LAK on r²SCAN geometries run on amorphous In-Ga-O with In:Ga = 2:1, In atom (bonded to 5 O; to 4 O without the defect; 3.53 Å from the defect) at interstitial H (charge -1; as H on metal; nearest metals Ga at 1.5 Å, Ga at 2.6 Å, Ga at 2.9 Å, In at 2.9 Å and In at 3.3 Å) (remark: such values missed their lab check, which had only other elements; a learned potential made the glass; usually not the lowest form at this charge; includes a lasting rearrangement of the glass) finished: C_Q(¹¹⁵In) = -269 MHz
RPBE on r²SCAN geometries run on nickel monoaluminide (NiAl) in Pm-3m, cubic, hafnium on a nickel site at an antiphase domain boundary lying on (112), one half-crystal displaced by 1/2[11-1] relative to the other (remark: not checked against measurements; the reference site may not be converged; may be too low, as whole planes slid) finished: E_seg at the site nearest the fault plane, negative for binding = -1.407 eV